Computed values

* MoSi2(110) surface step SiIN(CH3)2(a) → SiN(CH3)2(a) + I(a) (tetragonal phase, Mo/Si-terminated): optB88-vdW//rev-vdW-DF2 (remark: the same calculation in rev-vdW-DF2 missed its lab check; an adsorbate has partly split; the saddle has no imaginary mode on a rigid slab) Ea from the adsorbed reactant 0.13 eV
* cleavage of the Si-N bond in Si(OH)3-NHSiH3 (a Si3N4 model cluster) by aqueous F⁻, 4 extra explicit H2O, [etchant] = 1 M, associative pathway: LC-ωPBE-D3(BJ)/SMD//B3LYP-D4 (remark: this method missed its lab check) Gibbs free energy of association of the separated reactants into the reactant complex at 25 °C 17.8 kJ mol⁻¹, activation free energy from the separated reactants to the first transition state (Si–F bond formation) at 25 °C 46.5 kJ mol⁻¹, free-energy difference at 25 °C (first intermediate, an adduct, minus separated reactants) 33.2 kJ mol⁻¹, Gibbs free energy of the second transition state (H transfer) relative to the separated reactants at 25 °C 61.6 kJ mol⁻¹, ΔG(separated reactants → adduct Int2) at 25 °C 51.6 kJ mol⁻¹, Gibbs energy ΔG at 25 °C of the third intermediate (an adduct) referenced to infinitely separated reactants 35.9 kJ mol⁻¹
* F dopant at the O site of amorphous Ga-Zn-O with cation ratio Ga:Zn = 5:1, on a threefold-coordinated O site with Ga neighbors at 1.85, 1.85 and 1.89 Å in the pristine host: HSE06 (relaxed in HSE06) (remark: a learned potential made the glass; not checked against measurements; one site in one model; one of its charges may have a lower form; the ion has left its site, so it's more like an interstitial near a neutral vacancy; it settled at another place or with other bonds) (+/-) defect level below the bottom of the conduction band 0.16 eV
* Cu (Fm-3m, #225), Mn-Cl complex formed by replacing two Cu atoms with one Mn and one Cl, periodic simulation cell of 108 sites: PBEsol on rescaled r2SCAN geometries (remark: the same calculation in r2SCAN missed its lab check on indium's pairs in Cu and Ag) Eb of the most stable configuration found (Eb > 0 for attraction) 0.062 eV
* β-Ga2O3, complex of lithium incorporated on the gallium sublattice and nitrogen incorporated on the oxygen sublattice (Li_Ga–N_O), charge +1, spin 1, on the Ga site with 4 O at a mean 1.84 Å and the O site with 3 Ga at a mean 1.91 Å, about C1 symmetry: DFT-HSE06 integrated spin density summed over all Ga sites 0.07 electrons, integrated spin density summed over all Li sites 0.01 electrons, integrated spin density summed over all N sites 1.40 electrons, integrated spin density summed over all O sites 0.52 electrons
* gaseous TeMe(SMe), name: (methanethiolato)(methyl)tellurium: binary-encounter-Bethe (BEB) theory on G0W0 levels//ωB97X-D3(BJ) (remark: not checked against measurements) total electron ionization cross section at 70 eV 16.3 Å², total electron ionization cross section at 100 eV 15.1 Å², total electron ionization cross section at 200 eV 11.2 Å², total electron ionization cross section at 500 eV 6.28 Å², total electron ionization cross section at 1000 eV 3.72 Å²
* gas-phase reaction MoCp2 + B(OH)(OSiH3)2 → MoH(OB(OSiH3)2)Cp2, second reactant: a molecular model of boron's hydroxyl; surface modeled: silica: ωB97X-D3(BJ) entropy of activation along the spin-triplet route from free reactants at 298 K (1 bar standard state) -176.3 J/(mol K), ZPE term in the triplet-channel enthalpy barrier referenced to infinitely separated reactants -5.3 kJ mol⁻¹
* Ta(110) with one Ta atom 4.6 Å below the surface replaced by Rh: rev-vdW-DF2 height of Rh relative to the top atomic plane of the clean surface -4.61 Å, Rh off-centering distance 0.04 Å, shortest d(Rh–Ta) 2.82 Å, Bader charge on Rh -1.30 e, maximum displacement of the host atoms 0.07 Å
* a-SiO2 (4.1 OH/nm²), band of the rock of CH3 bonded to Si (mixed with the antisymmetric Si-C stretch of CH3 bonded to Si; the lower in wavenumber of 2 such; one mode per cell) at the reacting site after the step O-H* + SiMe3(OEt) → O-SiMe2(OEt)* + CH4, cell covering 1.5 square nanometres: rev-vdW-DF2 (remark: not checked against measurements; one small patch, and a learned potential made the glass; the product may have lower forms) surface-normal component of the infrared intensity per cell 13 km/mol
* (-111) face of bare monoclinic ZrO2, ordered monolayer of the amine C6H7N (R-NH2 → RNH2*, R = phenyl), Γ = 4.51 molecules nm⁻², 2/cell: optB88-vdW on rev-vdW-DF2 geometries (remark: this kind of calculation missed its lab check; such changes were mostly too negative) coating-induced vacuum level shift without band bending -1.63 eV
* C replacing Si near the SiO2/4H-SiC interfaces on both polar faces (model 3), Si-terminated (0001) 4H-SiC/SiO2 interface 1, site 3.2 Å from it on the 4H-SiC side, bonded to 4 C: HISS (remark: one site in one model; the same calculation in HSE06 missed its lab check) E(+1/0) − EV in terms of the 4H-SiC valence band edge 0.33 eV, E(0/-1) − EV in terms of the 4H-SiC valence band edge 3.28 eV
* amorphous In-Ga-O with In:Ga = 1:5, Ga atom (bonded to 4 O at 1.83 to 1.88 Å) (the higher in coupling of 2 such), melt-quench model no. 6, without defects: HSE06 on r2SCAN geometries (remark: such values missed their lab check; a learned potential made the glass) C_Q (e²qQ/h) of ⁷¹Ga 17.9 MHz
* amorphous indium gallium zinc oxide with an atomic ratio of In:Ga:Zn = 1:1:4, O atom (bonded to 2 In and 2 Zn at 1.97 to 2.25 Å), melt-quench model no. 6, without defects: HSE06 on r2SCAN geometries (remark: such values missed their lab check; a learned potential made the glass) ¹⁷O QCC (C_Q) -2.55 MHz
* wurtzite AlN (P63mc), Be on Al's site next to Zn on Al's site, charge -1, spin 1/2, about Cs symmetry, nucleus: N with 1 Be at 1.81 Å, 2 Al at 1.90 Å and 1 Zn at 2.24 Å, with the most spin: PBEsol on HSE06 geometries ¹⁴N Fermi contact hyperfine constant 12.4 MHz, dipolar hyperfine coupling T of ¹⁴N (A∥ = A_iso + 2T) 22.7 MHz, quadrupolar coupling constant CQ for nitrogen-14 4.52 MHz, ∫(ρ↑ − ρ↓) dV over the atom's Voronoi cell 0.484 electrons
* amorphous indium gallium zinc oxide with an atomic ratio of In:Ga:Zn = 2:3:1, O atom (bonded to 3 Ga; 3.82 Å from the defect) at an O vacancy (charge +2; the missing O was bonded to 1 In, 1 Ga and 1 Zn; nearest metals Zn at 2.3 Å, In at 2.4 Å, Ga at 2.6 Å, In at 3.0 Å and In at 3.2 Å): DFT-r2SCAN (remark: not checked against measurements; a learned potential made the glass; includes a lasting rearrangement of the glass; without the cell's charged background, about 0.2 eV higher per unit of positive charge; with the core hole its sign may differ) initial-state chemical shift of the O 1s binding energy from its mean in the defect-free film -0.16 eV, change in the atom's initial-state O 1s binding energy on introducing the defect -0.68 eV
* amorphous In-Zn oxide (In:Zn = 5:1), O atom (of a hydroxyl; neighbours In at 2.23 Å (which has 6 O), In at 2.26 Å (5 O), In at 2.28 Å (5 O); H at 0.984 Å; 0.98 Å from the defect) at interstitial H (charge +1; as a hydroxyl; nearest metals In at 2.4 Å, In at 2.6 Å, Zn at 2.8 Å, In at 2.8 Å and In at 2.8 Å): r2SCAN with a full core hole (remark: such values missed their lab check; a learned potential made the glass) O K-edge XANES onset shift (same atom, with defect minus without) 2.17 eV, defect-induced shift of the same atom's O K-edge absorption centroid 1.02 eV